First-principles data

Compound, Space group, System, Functional, Remark, Result
iron monostannide, -, "slab model of the (10-11) surface, thickness ≈ 8 Å, Pb substituted for the outermost Sn", PBEsol, -, ⟨dNN⟩ 2.547 Å; thickness d from the bottommost to the topmost atom 8.955 Å; separation between a replacement atom and the closest atom in the rest of the thin film 2.687 Å
Ta2Mo, I4/mmm, "(110) surface, 11.3 Å film", r2SCAN, -, ⟨dNN⟩ 2.717 Å; slab thickness between the outermost nuclei 9.063 Å; minimum nearest-neighbour distance 2.663 Å
Ti2CrZn, P4/mmm, "(110) surface, 8.7 Å film", r2SCAN, -, ⟨dNN⟩ 2.540 Å; slab thickness between the outermost nuclei 6.474 Å; minimum nearest-neighbour distance 2.442 Å
Ir2Ti3W, -, "slab model of the (110) surface, ~9 Å thick ({110} of the parent cubic lattice), outermost Ir replaced by Ni", PBEsol, -, ⟨dNN⟩ 2.532 Å; thickness d from the bottommost to the topmost atom 6.488 Å; separation between a replacement atom and the closest atom in the rest of the thin film 2.380 Å
Fe6Ge6Sc (10-11), P6/mmm, 11.3 Å slab, r2SCAN, not the ground state, ⟨dNN⟩ 2.506 Å; slab thickness between the outermost nuclei 10.35 Å; minimum nearest-neighbour distance 2.422 Å
half-Heusler GePdZr (110), -, 10.8 Å slab, r2SCAN, -, ⟨dNN⟩ 2.595 Å; slab thickness between the outermost nuclei 8.614 Å; minimum nearest-neighbour distance 2.548 Å
Ni5Ti, -, "slab model of the (010) surface, thickness ≈ 10 Å, Au substituted for the outermost Ni", PBEsol, -, ⟨dNN⟩ 2.515 Å; separation between a replacement atom and the closest atom in the rest of the thin film 2.626 Å
NiS4V2 (010), C2/m, 4.8 Å slab, r2SCAN, -, ⟨dNN⟩ 2.248 Å; slab thickness between the outermost nuclei 3.830 Å; minimum nearest-neighbour distance 2.207 Å
Fe4NiPt3 (110), P4/mmm, 9.4 Å slab, PBEsol, -, ⟨dNN⟩ 2.524 Å; slab thickness between the outermost nuclei 7.620 Å; minimum nearest-neighbour distance 2.347 Å
Ga2NbV2 (001), C2/m, 14.5 Å slab, r2SCAN, "doubtful: the cells may be in different spin or electronic states, so their differences needn't come from the stated change", ⟨dNN⟩ 2.587 Å; slab thickness between the outermost nuclei 12.94 Å; minimum nearest-neighbour distance 2.505 Å
CaRh2GaSi, P4/nmm, "(100) surface, 8.2 Å film", r2SCAN, -, ⟨dNN⟩ 2.501 Å; slab thickness between the outermost nuclei 6.314 Å; minimum nearest-neighbour distance 2.304 Å
AsSTh (100), P4/nmm, 6.0 Å slab, r2SCAN, -, ⟨dNN⟩ 2.797 Å; slab thickness between the outermost nuclei 3.985 Å; minimum nearest-neighbour distance 2.752 Å